Simulation summary

At the DFT (PBEsol) level, the (10-10) surface of Ti2MoC2O [P63/mmc] shows a vacuum work function of 3.68 eV.
At the r2SCAN+rVV10 level, Rb2HfTe2F [P-3m1] shows a density of 6.04 g/cm3, a formation energy ΔE<sub>cp</sub> relative to the most competing phases of 134 meV/atom, an E<sub>coh</sub> of 4.03 eV per atom and a DOS at the Fermi level of 0.35 per eV per atom.
At the r2SCAN+rVV10 level, PbAs<sub>2</sub>O<sub>6</sub> [P-31m] shows a G of 63 GPa and a modulus of elasticity of 164 GPa.
According to r2SCAN meta-GGA, Zr<sub>2</sub>Si<sub>3</sub> [I-4m2] has an E<sub>f</sub> of -0.78 eV per atom.
According to r2SCAN meta-GGA, SrV<sub>2</sub>O<sub>4</sub> [P2<sub>1</sub>/c] has a theoretical energy band gap of 0.61 eV.
At the HSE06 hybrid DFT level, TlNbSe<sub>3</sub> [Pnma] shows a theoretical energy band gap of 0.54 eV.
At the Boltzmann equation in PET-MAD, on a structure that the potential relaxed and DFT didn't level, MgSnN2 [I-42d] (temperature: 300) shows a proportion of lattice thermal conductivity due to interband phonon tunnelling at 300 K (Boltzmann transport, machine-learned interatomic potential) of 0.37 %, a 4ph share of the total scattering rate of heat-carrying phonons at 300 K (phonon BTE with an ML potential) of 2.5 %, a mean free path above which phonons carry half of the heat at 300 K (Boltzmann transport, machine-learned potential) of 250.6 nm, an a-axis lattice thermal conductivity at 300 K (BTE, machine-learned potential) of 47.09 W/(m K), a lattice thermal conductivity κ<sub>b</sub> at 300 K from BTE calculations with an ML potential of 47.09 W/(m K) and a lattice thermal conductivity along [001] at 300 K obtained by solving the BTE with MLIP force constants of 53.17 W/(m K).
According to rev-vdW-DF2, WSiP<sub>3</sub> [P-3m1] has a net magnetic moment μ of 0.00 μ_B/atom.
According to r2SCAN meta-GGA, ordered Cd<sub>0.5</sub>Zn<sub>0.5</sub>GeAs<sub>0.5</sub>P<sub>1.5</sub> [P1] has an E<sub>f</sub> of -0.20 eV per atom.
At the r2SCAN meta-GGA level, a (111)-oriented surface of La<sub>3</sub>Bi<sub>3</sub>O<sub>11</sub> [Pn-3] shows a vacuum work function of 4.35 eV.
At the r2SCAN meta-GGA level, AlGe2N4 [I-42d] (remark: the magnetic order is undecided) shows a largest local moment of 0.21 μ_B, a net magnetization of 0.15 T, a magnitude of the spin polarization at the Fermi level of 100 % and an energy of the lowest non-ferromagnetic order relative to the ferromagnetic state of 3 meV per magnetic atom.
According to r2SCAN meta-GGA, ThCoBi [F-43m] has a cell volume per atom of 23.9 Å³ per atom.
According to r2SCAN meta-GGA, the (110) surface of Fe5IrB2 [Amm2] has a γ<sub>surf</sub> of 2.46 J/m^2.
At the HSE06 hybrid DFT level, Ag<sub>2</sub>ZnSiS<sub>4</sub> [Pc] shows a theoretical E<sub>g</sub>^dir of 3.11 eV. In the lab, it shows a band gap of 3.28 eV (monoclinic, direct).
According to HSE06 hybrid DFT, Ca<sub>2</sub>LaGa<sub>3</sub>O<sub>8</sub> [Pmc2<sub>1</sub>] has an E<sub>f</sub> of -2.58 eV per atom.
At the HSE06 hybrid DFT level, NaBi<sub>4</sub>Mg<sub>2</sub>O<sub>4</sub>F<sub>9</sub> [I4/mmm] shows a theoretical E<sub>g</sub>^dir of 4.46 eV and a density of 7.22 g/cm3.
According to r2SCAN+rVV10, IrTe<sub>3</sub> [Pnnm] has a net magnetic moment μ of 0.00 μ_B/atom.
According to r2SCAN meta-GGA, V5MoSi2 [P-4m2] has an E<sub>f</sub> of -0.51 eV per atom.
According to r2SCAN+rVV10, Ba<sub>7</sub>Bi<sub>3</sub>O<sub>2</sub> [I4/mmm] has a bulk modulus B of 38 GPa.
At the HSE06 hybrid DFT level, ordered ZnSe<sub>0.25</sub>S<sub>0.75</sub> [P6<sub>3</sub>mc] shows a theoretical energy band gap of 3.14 eV.
According to r2SCAN+rVV10, MgAlSbTe [Pmn2<sub>1</sub>] has a density of 4.00 g/cm3 and an E<sub>coh</sub> of 3.32 eV per atom.
At the r2SCAN meta-GGA level, MgSb2Se4 [Pnma] shows a net magnetic moment μ of 0.00 μ_B/atom.
At the r2SCAN meta-GGA level, TaSi<sub>2</sub>N<sub>4</sub> [R3m] shows a bulk modulus B of 104 GPa.
At the HSE06 hybrid DFT level, Ge2W2Mo3N4Te6S2 [P3] shows an E<sub>f</sub> of -0.38 eV per atom.